Calculated properties

| formula | symmetry | system | method | result |
|---|---|---|---|---|
| Sc2PdSb3 | P-4m2 | -0.75% biaxial strain in the (001) plane | HSEsol | average DOS within approximately ±0.2 eV of the Fermi level 0.424 states/eV per atom |
| PdIr2Si2 | P-3m1, no. 164 | - | DFT (LDA) | average DOS within approximately ±0.2 eV of the Fermi level 0.547 states/eV per atom |
| Mg3AlSn4 | Pmmm | - | SCAN | average DOS within approximately ±0.2 eV of the Fermi level 0.405 states/eV per atom |
| Ni7Ge | P-6m2, no. 187 | +3.6% biaxial strain in the (0001) plane, other dimensions held | DFT-r2SCAN | average DOS within approximately ±0.2 eV of the Fermi level 1.230 states/eV per atom; near-E_F spin polarization -67.42 %; maximum local spin moment 0.815 μB |